OH-terminated α-cristobalite SiO2(101) with 4.9 single Si-OH groups per nm², band of the O-H stretch of hydrogen-bonded OH bonded to Hf and Si (one mode per cell) at the reacting site before the step O-HfCl3* + Me2NNH2 → O-HfCl2(NHNMe2)* + HCl (earlier: HfCl4 binds at O-H and loses Cl as HCl), 1.6 nm² per periodic cell
functional: DFT (PBEsol)
remark: such values missed their lab check in r2SCAN+rVV10
harm. freq.: 3267 cm^-1

silicon (001) (clean, 2x1 reconstruction), band of the C-Si stretch of SiH3 bonded to C (mixed with the skeletal bend at C bonded to four Si; one mode per cell) at the reacting site after the step SiH4(g) → SiH3* + H* (at the two atoms of one dimer (bare Si and bare C)), 2.4 nm² per periodic cell
functional: DFT (PBEsol)
remark: another conformer than in r2SCAN+rVV10; the product may have lower forms
harm. freq.: 723 cm^-1

gallium(III) arsenide (GaAs), arsenic monovacancy neighboring a hydrogen interstitial defect (V_As–H_i), charge 0, Cs symmetry, local vibrational mode: the 3rd highest of 3, a bend or wag of H across its bond to Ga
functional: PBEsol at r2SCAN's lattice
remark: the cell may be too small
vibrational wavenumber in the harmonic approximation using a cell with 64 sites and a single k point: 469 cm^-1

bare Ir(111), band of the rock of CH3 bonded to C (mixed with the twist of CH2 bonded to C and Ir; the highest in wavenumber of 3 such; 2 modes per cell) at the reacting site after the step ZnEt* → Zn* + Et* (earlier: ZnEt2 dissociates at its bond to Et), 1.0 nm² cell
functional: rev-vdW-DF2
remark: such values missed their lab check in r2SCAN+rVV10; the product may have lower forms
intensity-weighted mean harmonic frequency: 1185 cm^-1